Calculated properties

the trigonal cesium palladium carbide Cs2PdC2(11-20) surface in P-3m1 (5.8-Å-thick slab) was studied in GGA-PBE, where its ionization energy equals 1.52 eV.
trigonal Pb3SSeTe in P3m1 was studied in MACE-MPA-0 (machine-learned potential), where its volume equals 30.9 Å³/atom.
Within GGA-PBEsol, the trigonal AsGaInSb(11-20) surface in P3m1 (8.6-Å-thick slab) is found to have a mean distance to the nearest neighbour of 2.533 Å, a distance between the film's outermost nuclei of 7.036 Å and a shortest distance between two atoms of 2.407 Å.
Within GGA-PBE, the gamma′-AlCu3(100) surface (8.5-Å-thick slab) is found to have a mean distance to the nearest neighbour of 2.577 Å, a distance between the film's outermost nuclei of 6.505 Å and a shortest distance between two atoms of 2.568 Å.
Ge-III was studied in HSE, where its calculated widest gap near the Fermi level equals 0.836 eV and its calculated gap between filled and empty levels equals 0.836 eV.
When MoN (phase not stated) is measured, the work function is 5.33 eV (capacitor top electrode material). The (11-20) surface of WC-type MoN in P-6m2 (5.7 Å film) was studied in GGA-PBE, where its work function equals 4.32 eV.
Within GGA-PBE, the orthorhombic iron cobalt boride FeCoB(010) surface in Ima2 (10.0-Å-thick slab) is found to have a work function of 3.38 eV.
A two-dimensional crystal of trigonal titanium sulfide TiS2 in P-3m1 (layer count 1) was studied in GGA-PBE (remark: doubtful), where its density of states within about 0.2 eV of the Fermi level equals 0.149 states/eV per atom.